Simulation summary

[r²SCAN] amorphous Y2O3, H on O's site, mean over sites, Fermi level at the valence band's top, against H2 molecules and O2 molecules (remark: the same calculation in HSE06 failed its lab check; a learned potential made the glass): formation energy E^f[X^q] at q = +1 = 2.12 eV, formation energy E^f[X^q] at q = 0 = 5.84 eV, formation energy E^f[X^q] at q = -1 = 9.70 eV